{"compound": "Ga2NAs", "space_group": "P-4m2", "system": "neutral Ga-on-As antisite, 32-atom cell", "method": "LDA", "remark": "doubtful", "total spin magnetic moment of the cell [μB]": 0.000}
{"compound": "KYF2I2", "space_group": "R3m", "system": "S substituting for I (6-fold site), 1 in 8", "method": "r2SCAN+rVV10", "remark": "doubtful: the moment doesn't fit the electron count, so bands are partly filled on this k-mesh", "total spin magnetic moment of the cell [μB]": 0.778, "maximum spin magnetic moment on a single atom [μB]": 0.176}
{"compound": "AgAlO2", "space_group": "No. 194", "system": "point defect Hg_Al, under +1% of biaxial strain in the (0001) plane, 25% Hg", "method": "PBE", "remark": "doubtful: the moment doesn't fit the electron count, so bands are partly filled on this k-mesh", "total spin magnetic moment of the cell [μB]": 0.777, "maximum spin magnetic moment on a single atom [μB]": 0.298}
{"compound": "C", "space_group": "No. 141", "system": "point defect V_C⁰, under -1% of biaxial strain in the (001) plane, 32-atom cell", "method": "r2SCAN", "total spin magnetic moment of the cell [μB]": 2, "maximum spin magnetic moment on a single atom [μB]": 0.288}
{"compound": "GaP", "space_group": "No. 166", "system": "point defect Ga_P⁰, 28-atom cell", "method": "RPBE", "total spin magnetic moment of the cell [μB]": 0.012, "maximum spin magnetic moment on a single atom [μB]": 0.003}
{"compound": "full-Heusler Co2FeSi", "system": "point defect Ge_Si, 25% Ge", "method": "LDA", "total spin magnetic moment of the cell [μB]": 22.43, "maximum spin magnetic moment on a single atom [μB]": 2.978}
{"compound": "In2GaN3", "space_group": "No. 186", "system": "point defect C_N (next to 1 Ga and 3 In), 16.7% C", "method": "HSE03", "remark": "doubtful", "total spin magnetic moment of the cell [μB]": 0.121, "maximum spin magnetic moment on a single atom [μB]": 0.064}
{"compound": "GeSi11", "space_group": "Cm", "system": "neutral Si vacancy (site 11 of 11), 36-atom cell", "method": "LDA", "remark": "doubtful", "total spin magnetic moment of the cell [μB]": 0.493, "maximum spin magnetic moment on a single atom [μB]": 0.266}
{"compound": "phenacite-type Ge3N4", "system": "point defect V_N⁰ (site 2 of 2), 28-atom cell", "method": "PBEsol", "remark": "doubtful", "total spin magnetic moment of the cell [μB]": 0.388, "maximum spin magnetic moment on a single atom [μB]": 0.042}
{"compound": "Mg5ZnS6", "space_group": "Cmmm", "system": "neutral Mg vacancy (site 2 of 3), 24-atom cell", "method": "LDA", "remark": "doubtful: the moment doesn't fit the electron count, so bands are partly filled on this k-mesh", "total spin magnetic moment of the cell [μB]": 0.647, "maximum spin magnetic moment on a single atom [μB]": 0.106}
{"compound": "β-Sn3N4", "system": "point defect C_N (site 2 of 2), 1 in 16", "method": "PBEsol", "total spin magnetic moment of the cell [μB]": 0.984, "maximum spin magnetic moment on a single atom [μB]": 0.367}
{"compound": "rutile MgF2", "system": "point defect O_F, under -2.4% of biaxial strain in the (001) plane, 6.25% O", "method": "PBEsol", "total spin magnetic moment of the cell [μB]": 1, "maximum spin magnetic moment on a single atom [μB]": 0.711}
{"compound": "WVS2Se2", "space_group": "No. 187", "system": "point defect Sb_Se, 1 in 8", "method": "PBE", "remark": "doubtful", "total spin magnetic moment of the cell [μB]": 2.376}
{"compound": "InGaMgO4", "space_group": "No. 160", "system": "point defect V_Mg⁰, 28-atom cell", "method": "PBE", "total spin magnetic moment of the cell [μB]": 2, "maximum spin magnetic moment on a single atom [μB]": 0.382}
{"compound": "ZrTi3O8", "space_group": "C222", "system": "neutral Ti vacancy (site 2 of 2), 36-atom cell", "method": "AM05", "remark": "doubtful", "total spin magnetic moment of the cell [μB]": 3.999}
{"compound": "vacancy-ordered double perovskite Rb2SnCl6", "system": "point defect Ga_Sn, 1 in 4", "method": "PBE", "remark": "doubtful: the moment doesn't fit the electron count, so bands are partly filled on this k-mesh", "total spin magnetic moment of the cell [μB]": 0.510, "maximum spin magnetic moment on a single atom [μB]": 0.031}
{"compound": "W2MoS5Se", "system": "point defect Bi_S (site 4 of 5) in a sheet, 1 in 15", "method": "HSE06@PBE", "total spin magnetic moment of the cell [μB]": 0.999, "maximum spin magnetic moment on a single atom [μB]": 0.180}
{"compound": "Ruddlesden-Popper Sr2MnO4", "system": "point defect Mn_Sr⁰, 28-atom cell", "method": "WC", "total spin magnetic moment of the cell [μB]": 5, "maximum spin magnetic moment on a single atom [μB]": 4.491}
{"compound": "matlockite-type YOCl", "system": "point defect H_i⁰, 24-atom cell", "method": "PBEsol", "remark": "doubtful", "total spin magnetic moment of the cell [μB]": 0.001, "maximum spin magnetic moment on a single atom [μB]": 0.000}
{"compound": "Mo2Se3Te", "space_group": "P3m1", "system": "In substituting for Mo (next to 3 Se and 3 Te), 1 in 8", "method": "HSE06", "remark": "doubtful", "total spin magnetic moment of the cell [μB]": 0.500, "maximum spin magnetic moment on a single atom [μB]": 0.098}
{"compound": "Li8ZrO6", "space_group": "No. 148", "system": "point defect N_O, 16.7% N", "method": "rSCAN", "total spin magnetic moment of the cell [μB]": 1, "maximum spin magnetic moment on a single atom [μB]": 0.622}
{"compound": "CuMnSb", "space_group": "I-4m2", "system": "Ge substituting for Sb, 1 in 8", "method": "PBEsol", "remark": "doubtful: the result may have an error that comes from the set-up or the analysis", "total spin magnetic moment of the cell [μB]": 0.062}
{"compound": "Al2PSb", "space_group": "No. 160", "system": "point defect V_Al⁰ (next to 1 P and 3 Sb), 28-atom cell", "method": "r2SCAN", "remark": "doubtful", "total spin magnetic moment of the cell [μB]": 0.500, "maximum spin magnetic moment on a single atom [μB]": 0.039}
{"compound": "Ga2SeS", "space_group": "No. 156", "system": "point defect I_Se (site 1 of 2), 1 in 8", "method": "PBE+D3(BJ)", "remark": "doubtful: the moment doesn't fit the electron count, so bands are partly filled on this k-mesh", "total spin magnetic moment of the cell [μB]": 0.775, "maximum spin magnetic moment on a single atom [μB]": 0.043}